hydroxylated, reconstructed tetragonal SrTiO3(001) with a SrO termination, twofold Sr-bridging OH and lattice OH, after adsorbing 5.0 HCl per nm², 1.21 nm² cell
functional: r2SCAN+rVV10
remark: a rebuilt layer, which a real surface needn't reach
E_vac(modified) − E_vac(unmodified), each relative to the potential deep in the slab: 1.51 eV

α-quartz SiO2(10-10) with 7.6 vicinal silanols per nm², after replacing 0.8 OH per nm² by F, 1.31 nm² cell
functional: RPBE//r2SCAN+rVV10
E_vac(modified) − E_vac(unmodified), each relative to the potential deep in the slab: 0.09 eV

HCl adsorbed on clean Si(100)-p(2×2) with tilted dimers, 5.1 molecules nm⁻², 1.18 nm² cell
functional: rev-vdW-DF2//r2SCAN+rVV10
remark: a rebuilt layer, which a real surface needn't reach; r2SCAN+rVV10 missed its lab check on level shifts
E_vac(modified) − E_vac(unmodified), each relative to the potential deep in the slab: 0.39 eV

hydroxyl-terminated monoclinic-phase ZrO2(001) carrying 7.5 bridging OH groups per nm², after 7.5 OH groups per nm² were each replaced by one Cl, 1.07 nm² cell
functional: r2SCAN+rVV10
E_vac(modified) − E_vac(unmodified), each relative to the potential deep in the slab: 1.01 eV

initially bare GaAs(110), after adsorbing 11.8 H per nm², 1.35 nm² cell
functional: rev-vdW-DF2//r2SCAN+rVV10
remark: a rebuilt layer, which a real surface needn't reach; r2SCAN+rVV10 missed its lab check on level shifts
E_vac(modified) − E_vac(unmodified), each relative to the potential deep in the slab: 0.23 eV

m-WO3(001), clean before modification, with 5.5 O nm⁻² converted to 2 Br each, 1.08 nm² cell
functional: rev-vdW-DF2//r2SCAN+rVV10
remark: a rebuilt layer, which a real surface needn't reach
E_vac(modified) − E_vac(unmodified), each relative to the potential deep in the slab: -0.18 eV

Ge(100) 2×1 with both atoms of every dimer bearing one H, and Br in place of 4.7 H per nm², 1.28 nm² cell
functional: RPBE//r2SCAN+rVV10
remark: r2SCAN+rVV10 missed its lab check on level shifts
E_vac(modified) − E_vac(unmodified), each relative to the potential deep in the slab: 1.03 eV

diamond(100)-(2×1), with one H on each dimer atom, after adsorbing 1.0 O per nm², 1.01 nm² cell
functional: HSE06//r2SCAN+rVV10
remark: a rebuilt layer, which a real surface needn't reach; r2SCAN+rVV10 missed its lab check on level shifts
E_vac(modified) − E_vac(unmodified), each relative to the potential deep in the slab: 0.27 eV

H-terminated 4H-SiC(000-1) (one H per top C) with 1.0 H per nm² replaced by F, 0.98 nm² cell
functional: rev-vdW-DF2//r2SCAN+rVV10
remark: on the hexagonally stacked one of this polytype's two terraces; r2SCAN+rVV10 missed its lab check on level shifts
E_vac(modified) − E_vac(unmodified), each relative to the potential deep in the slab: 0.40 eV